Calculated properties

When a Sb dopant on a Ga site (SbGa) in hexagonal YGaO3 (P6_3cm, No. 185) (1 in 6) is calculated with HSE12, the theoretical widest DOS gap near the Fermi level E_F is 3.557 eV and the theoretical energy gap between occupied and unoccupied states is 3.557 eV.
We ran HISS on a C dopant on an As site (CAs) in orthorhombic Ba2MgAs2 (Ibam, No. 72) (1 in 12) and found that its theoretical widest DOS gap near the Fermi level E_F is 1.419 eV, its theoretical energy gap between occupied and unoccupied states is 1.419 eV and its net μ_spin per cell is 1 μ_B.
We ran GGA-PBEsol on neutral interstitial H (H_i) in fluorite-type BaF2 (24-atom cell) and found that its theoretical widest DOS gap near the Fermi level E_F is 3.198 eV and its theoretical energy gap between occupied and unoccupied states is 3.198 eV. In the lab, undoped BaF2 (Fm-3m) shows a band gap of 10.5 eV.
When the neutral S vacancy (VS) (next to 2 O) in monoclinic K2S2O5 (P2_1/m, No. 11) (36-atom cell) is calculated with r²SCAN, the theoretical widest DOS gap near the Fermi level E_F is 3.257 eV and the theoretical energy gap between occupied and unoccupied states is 3.257 eV.
We ran r2SCAN+D3(BJ)-ATM on cinnabar-type HgO and found that its theoretical widest DOS gap near the Fermi level E_F is 1.671 eV and its theoretical energy gap between occupied and unoccupied states is 1.671 eV. As measured, HgO (Pnma) has a band gap of 2.15 eV (300 K).
We ran M11 on a Nb dopant on a vanadium site (Nb_V) in orthorhombic MgCuVO4 (Cmcm, No. 63) (1 in 6) and found that its theoretical widest DOS gap near the Fermi level E_F is 8.539 eV and its theoretical energy gap between occupied and unoccupied states is 8.539 eV.
When orthorhombic MgCdTe2 (Pmn2_1, No. 31) is calculated with HSE06, the theoretical widest DOS gap near the Fermi level E_F is 2.289 eV and the theoretical energy gap between occupied and unoccupied states is 2.289 eV.
When a neutral Nb-on-Na antisite defect (NbNa) (14-fold site) in orthorhombic Na3NbS2Se2 (Fmm2, No. 42) (32-atom cell) is calculated with HSE06, the theoretical widest DOS gap near the Fermi level E_F is 0.948 eV, the theoretical energy gap between occupied and unoccupied states is 0.913 eV, the net μ_spin per cell is 2 μ_B and the largest on-site spin moment is 1.067 μ_B.
We ran sX-LDA on tetragonal ZnIn2Se4 (P-42m, No. 111) and found that its theoretical widest DOS gap near the Fermi level E_F is 1.501 eV and its theoretical energy gap between occupied and unoccupied states is 1.501 eV. In experiments on ZnIn2Se4 (defect chalcopyrite, I-4), the band gap is 1.82 eV (298 K).
When a neutral Se-on-Al antisite defect (SeAl) (site 1 of 2) in triclinic ZnAl2SeTe3 (P1, No. 1) (35-atom cell) is calculated with r²SCAN, the theoretical widest DOS gap near the Fermi level E_F is 0.666 eV and the theoretical energy gap between occupied and unoccupied states is 0.397 eV.
We ran DD-RSH-CAM on an As dopant on a P site (AsP) (site 2 of 2) in α-P3N5 (C2/c, No. 15) (8.33% As) and found that its theoretical widest DOS gap near the Fermi level E_F is 6.318 eV and its theoretical energy gap between occupied and unoccupied states is 6.318 eV. In experiments on P3N5 (amorphous), the optical gap is 5.1 eV (film, approximate value).
We ran B3LYP on a Zr dopant on an Y site (ZrY) (site 1 of 2) in rhombohedral LaY2LuO6 (R3, No. 146) (1 in 6) and found that its theoretical widest DOS gap near the Fermi level E_F is 5.095 eV, its net μ_spin per cell is 1 μ_B and its largest on-site spin moment is 0.255 μ_B.
We ran HISS on triclinic K2Cu3Se4O12 (P-1, No. 2) (remark: doubtful) and found that its theoretical widest DOS gap near the Fermi level E_F is 4.230 eV.
When Ga4P2AsSb (P-4m2) is calculated with DD-r2SCANH, the theoretical widest DOS gap near the Fermi level E_F is 1.279 eV and the theoretical energy gap between occupied and unoccupied states is 1.279 eV.
We ran r²SCAN on tetragonal CuGa2AsS2 (I-4m2, No. 119) (remark: doubtful) and found that its theoretical widest DOS gap near the Fermi level E_F is 0.415 eV.
We ran WC on a neutral Mg-on-Na antisite defect (MgNa) in monoclinic NaMgSO4F (C2/c, No. 15) (32-atom cell) and found that its theoretical widest DOS gap near the Fermi level E_F is 5.271 eV and its theoretical energy gap between occupied and unoccupied states is 0.000 eV.